First-principles data

crystal & system & method & remark & P$_{z}$(film center)/P$_{z}$(bulk) [%] \\
\hline
ferroelectric Pca2_1 HfO$_{2}$(001) film sandwiched between W(110) electrodes under short-circuit conditions & 8 cation planes thick, bcc W strained to fit the film, abrupt single-domain model, polarization counted from cubic fluorite, with 1/2 O removed for each outermost cation at its top interface, polarized toward the top interface & r2SCAN+rVV10 & not checked against measurements & 95 \\
a shorted capacitor of tetragonal (P4mm) PbZr0.5Ti0.5O3 (001) between Ni-ended NiAl(001) electrodes & 17 cation planes thick, ending in (Zr,Ti)O2, ordered alloy, CsCl-type NiAl strained to fit the film, abrupt single-domain model & r2SCAN+rVV10 & not checked against measurements; carriers spilled into the film in r2SCAN+rVV10, so barriers and fields reflect a pinned band edge, not the interface & 87 \\
(0001)-oriented wurtzite ZnO between shorted (110)-oriented tungsten electrodes & N = 8 cation layers, bcc W electrodes in-plane strained to the film, one domain & r2SCAN+rVV10 & not checked against measurements; an interface reacted; a band edge is near the Fermi level in r2SCAN+rVV10, so carriers may spill into the film & 101 \\
capacitor at V = 0 (film: wurtzite Ga$_{0.67}$Sc$_{0.33}$N (0001), both electrodes: TiC (111) with C termination) & thickness: 8 cation planes, alloy ordering: zigzag chains of the minority cation, electrodes: B1 TiC strained to the film, domain state: single & r2SCAN+rVV10 & not checked against measurements; the electrode is strained by up to 6.3%; an electrode reconstructed; an interface reacted & 101 \\
a shorted capacitor of polar (Pca21) Hf0.5Zr0.5O2 (001) between Ti-ended TiN(111) electrodes & 8 cation planes thick, ordered alloy, rock-salt TiN strained to fit the film, abrupt single-domain model, polarization counted from cubic fluorite, with Y in place of all the outermost cations and 1/2 O removed for each outermost cation at its top interface, polarized toward the top interface & r2SCAN+rVV10 & not checked against measurements & 91 \\
shorted capacitor of polar (Pca21) Hf0.5Zr0.5O2 (001) on Ti-ended TiN(111) and under Nb-ended NbN(111) & 8 cation planes thick, ordered alloy, rock-salt TiN and rock-salt NbN strained to fit the film, abrupt single-domain model, polarization counted from cubic fluorite, polarized away from the top interface & r2SCAN+rVV10 & not checked against measurements; an electrode reconstructed; the film became distorted at an interface & 89 \\
capacitor at V = 0 (film: wurtzite Al$_{0.86}$Sc$_{0.14}$N (0001), both electrodes: TaN (111) with Ta termination) & t$_{FE}$ = 8 cation layers, ordered alloy (minority-cation zigzag chains), B1-TaN strained to match the FE, single domain, abrupt electrode/FE interfaces & r2SCAN+rVV10 & not checked against measurements; an electrode reconstructed & 100 \\
shorted metal/Al$_{0.86}$Sc$_{0.14}$N/metal structure ((0001)-oriented wurtzite film, Co(0001) electrodes) & film thickness 8 cation layers, ordered zigzag chains of the minor cation, hcp Co constrained to the film's in-plane lattice, abrupt junctions, one domain & r2SCAN+rVV10 & not checked against measurements; an electrode reconstructed & 100 \\
Pca2_1 Hf$_{0.5}$Zr$_{0.5}$O$_{2}$(001) ferroelectric capacitor with RuAl(110) top and bottom electrodes in short circuit & 8 cation planes thick, ordered alloy, CsCl-type RuAl strained to fit the film, abrupt single-domain model, polarization counted from cubic fluorite, with 1/2 O removed and 1/2 N added for each outermost cation at its top interface, polarized toward the top interface & r2SCAN+rVV10 & not checked against measurements & 100 \\